Computed values

At the r2SCAN meta-GGA level, Lu on Hf's site next to W on Hf's site in monoclinic HfO2 (space group P21/c) (in its lowest form at each charge) (remark: the supercell may bias an open shell's anisotropy; not checked against measurements) shows a lowest principal value of the force dipole tensor at defect charge q = -1, Fermi level at the top of the valence band (positive when it dilates the crystal) of 0.7 eV, a second-largest principal value of the elastic dipole tensor Pij at q = -1 with the Fermi level at the valence band edge (positive sign for expansion) of 2.4 eV and a largest principal value of the elastic dipole tensor in charge state -1 with the Fermi level at the VBM (positive for lattice expansion) of 7.1 eV.
According to r2SCAN + Landauer transport, the B_Si substitutional defect at the (111) twin boundary of MnP-type NiSi (GB solute coverage = 0.88 atoms nm⁻²) (remark: this method missed its lab check on pure metals' clean boundaries; may not be converged) has a ΔRA relative to the clean boundary of 0.010 fΩ m², a resistance-area product of 1.56 fΩ m², an average reflection probability R of 48.9 % and an areal Landauer conductance of 0.3127 ×10¹⁵ S/m².
According to r2SCAN-D4//ωB97X-D3(BJ), the gas-phase dissociative electron attachment e⁻ + Y(NH2)(NMe2)2 → Y(NH2)(NMe2) + NMe2⁻ (remark: not checked against measurements) has a thermodynamic threshold energy at 0 K of 2.93 eV.
At the DFT (PBEsol) level, the band of the antisymmetric Si-C stretch of CH3 bonded to Si (mixed with the rock of CH3 bonded to Si; one mode per cell) at the reacting site after the step SiMe3(NMe2) → SiMe3* + NMe2* on bare Au(111) (1.2 nm² cell) (remark: such values missed their lab check in r2SCAN+rVV10; the real surface's full reconstruction is left out; the product may have lower forms) shows a harmonic frequency of 652 cm^-1.
According to rev-vdW-DF2, dmap adsorbed on Al/Cu-terminated η2-CuAl(001) (axes b < c < a) (dmap: 1-dimethylamino-2-propoxide) has a net charge of the adsorbed species by Bader analysis of -1.01 e, a work function change upon adsorption at one adsorbate per 1.23 nm² of -1.14 eV and a highest harmonic wavenumber of the adsorbate of 3025 cm^-1.
At the r2SCAN meta-GGA level, a Ga atom (neighbours O at 1.94, 1.95, 1.98, 1.98 and 1.99 Å; H at 1.83 Å; nearest metal In at 2.86 Å; 1.83 Å from the defect) at an O vacancy holding one H (charge +1; as H on metal; the missing O was bonded to 2 In and 1 Ga; nearest metals In at 1.9 Å, Ga at 2.0 Å, In at 2.5 Å, In at 3.4 Å and In at 3.4 Å) in amorphous indium-gallium oxide (2:1 In:Ga) (remark: such values missed their lab check; a learned potential made the glass) shows a ⁷¹Ga quadrupole coupling C_Q (eQV_zz/h) of -7.0 MHz and an EFG asymmetry parameter η of 0.62.
According to binary-encounter-Bethe (BEB) theory on G0W0 levels//ωB97X-D3(BJ), gaseous TiF4(SMe2) (name: (dimethyl sulfide)tetrafluorotitanium) (remark: not checked against measurements) has a Maxwellian electron-impact ionization rate coefficient at Te = 2 eV of 1.7e-16 m³/s, a Maxwellian electron-impact ionization rate coefficient at Te = 3 eV of 1.8e-15 m³/s, a Maxwellian electron-impact ionization rate coefficient at Te = 5 eV of 1.5e-14 m³/s and a Maxwellian electron-impact ionization rate coefficient at Te = 10 eV of 9.4e-14 m³/s.
According to G0W0@ωB97X-D3(BJ)//ωB97X-D3(BJ), gaseous MoOCl(OiPr) (name: chloro(isopropoxo)oxomolybdenum) (remark: not checked against measurements) has a binding energy of occupied level 19, counted from the highest, with levels of like energy grouped of 16.3 eV, a binding energy of occupied level 20, counted from the highest, with levels of like energy grouped of 17.0 eV, a binding energy of occupied level 21, counted from the highest, with levels of like energy grouped of 20.0 eV, a binding energy of occupied level 22, counted from the highest, with levels of like energy grouped of 23.1 eV, a binding energy of occupied level 23, counted from the highest, with levels of like energy grouped of 24.2 eV and a binding energy of occupied level 24, counted from the highest, with levels of like energy grouped of 24.4 eV.
At the HSE06 hybrid DFT level, Cr on Hf's site in HfZrO4 (space group Pc) (polar orthorhombic phase, Hf and Zr in alternate (001) planes, charge -2, spin 2, about C1 symmetry, nucleus: O with 1 Hf at 2.01 Å, 1 Cr at 2.09 Å and 1 Zr at 2.11 Å, 2.09 Å from the atom with the most spin) shows an isotropic hyperfine parameter a for ¹⁷O of 1.62 MHz, an anisotropic ¹⁷O hyperfine coupling constant b (A∥ = a + 2b) of 0.35 MHz, a nuclear quadrupole coupling constant of ¹⁷O of 1.72 MHz, an EFG asymmetry parameter η of 0.59, an atomic spin population (Voronoi partitioning) of 0.023 electrons and a s-orbital spin population in the atom's PAW sphere of -0.001 electrons.
At the r2SCAN+rVV10 level, the etch step (*N)2(*NH)Si(OH) + HF(g) + NH3(g) → (*N)2(*NH)SiF + H2O(g) + NH3(g) (HF replacing OH, with NH3 as the proton's relay) on β-Si₃N₄(0001) slab capped with 6.0 OH/nm² and 6.0 NH/nm² (1.50 nm² surface cell) (remark: a proton is already shared or passed in the adsorbed state; the surface is metastable, as it has a lower form) shows a ZPVE correction to ΔE_coads of the two molecules in the pre-reaction state of 0.18 eV.
At the r2SCAN ΔSCF on r2SCAN+rVV10 geometries level, a C atom (in C4H12N2Sn; bonded to 3 H and N; one of 4 alike) of the adsorbed product of the step O-H* + O-Sn(NMe2)3* → (O)2Sn(NMe2)2* + HNMe2 (earlier: Sn(NMe2)4 binds at O-H and loses NMe2 as HNMe2) on OH-terminated β-Ga₂O₃(010) with 5.8 terminal and 5.8 bridging hydroxyls per nm² (adsorbate coverage of 0.73 per nm²) (remark: not checked against measurements; the product may have lower forms) shows a C 1s binding energy shift with respect to C bound to 3 H and one N in gas-phase TDMASn of -1.00 eV, an initial-state shift ΔE_init(C 1s) relative to C bonded to 3 H and N in a free Sn(NMe2)4 molecule of -0.05 eV and a relaxation contribution to the C 1s BE shift relative to C bonded to 3 H and N in the free Sn(NMe2)4 molecule of -0.95 eV.
According to r2SCAN meta-GGA, Be on Ga's site at the threading edge (a-type) dislocation in GaN (space group P63mc) (Burgers vector 1/3⟨11-20⟩, line along [0001], glide plane (1-100), core structure: 5/7 ring, one defect per 10.4 Å of line) (remark: this method missed its lab check in Si) has a defect–dislocation binding energy (>0 attractive), Fermi level 51% up the band gap, core charge +1, bulk charge -1 of 1.67 eV and a binding energy to the dislocation in charge state -1 (positive = attractive) of 1.05 eV.
According to binary-encounter-Bethe (BEB) theory on G0W0 levels//ωB97X-D3(BJ), gaseous MoS2 (name: molybdenum disulfide) (remark: not checked against measurements) has a total electron impact ionisation cross-section at 10 eV of 0.438 Å², a total electron impact ionisation cross-section at 12 eV of 1.88 Å², a total electron impact ionisation cross-section at 15 eV of 4.59 Å², a total electron impact ionisation cross-section at 20 eV of 7.91 Å², a total electron impact ionisation cross-section at 30 eV of 11.9 Å² and a total electron impact ionisation cross-section at 50 eV of 14.1 Å².
According to r2SCAN+rVV10, a shorted capacitor of polar (Pca21) Hf0.5Zr0.5O2 (001) between Re(0001) electrodes (8 cation planes thick, ordered alloy, hcp Re strained to fit the film, abrupt single-domain model, polarization counted from cubic fluorite) (remark: this method missed its lab check; the electrode is strained by up to 5.5%; includes any change in the interface's bonding) has an n-type SBH difference between polarization states (away from minus toward the electrode) of -0.92 eV and an effective screening length of -0.064 angstrom.
According to PBE0-D3(BJ) on r2SCAN+rVV10 geometries, the reaction Nb-O + H2S → Nb-SH + H-O of one molecule with one Nb-O bond in Nb₂O₅ in non-crystalline form (representative scissile bond of 1.86 Å, attacked Nb center 6-fold coordinated by O, departing O 2-fold by Nb with a bond angle of 145°) (remark: a learned potential made the glass; the molecule splits at another bond first) has a calculated Γ-point electronic gap of the cell in the reaction's final state of 3.77 eV.
According to HSE06 ΔSCF on r2SCAN geometries, a Zn atom (with a share of the trapped electrons; neighbours O at 2.01, 2.05, 2.06 and 2.29 Å; nearest metal Zn at 2.63 Å; 1.67 Å from the defect) at an O vacancy with one H 2.5 Å away (charge -1; as H on metal; the missing O was bonded to 1 In and 3 Zn; the metals nearest to the vacant site are Zn at 1.5 Å, Zn at 1.7 Å, In at 2.1 Å, Zn at 2.1 Å and Zn at 3.1 Å) in amorphous indium-zinc oxide (1:3 In:Zn) (remark: not checked against measurements; a learned potential made the glass; it may ionize in a larger cell; metals trap two of the electrons, and in HSE06 such forms are almost never as stable as charge +1; without the cell's charged background, about 0.2 eV higher per unit of positive charge) has a XPS chemical shift ΔEb of the Zn 2p level relative to its mean in the defect-free film of 0.02 eV.